Computed values

| Formula | Symmetry | Case | Functional | Result |
|---|---|---|---|---|
| cubic K$_2$WCl$_6$ | Fm$\bar{3}$m | under biaxial strain of +0.5% in the (001) plane | DFT (PBE) | calculated band gap 0.0 eV |
| fcc Cu | - | - | WC | near-Fermi-level density of states (DOS, window half-width ≈ 0.2 eV) 0.307 states/eV per atom; Fermi velocity averaged over the Fermi surface 10.77 10⁵ m/s |
| Ba2InNbO6 | P4/mmm | at 12 GPa | DFT (PBE) | volume change -7.446 % |
| orthorhombic Ta$_3$VS$_{10}$ | Pmm2 | 4 GPa | DFT (PBE) | volume 21 Å^3/atom |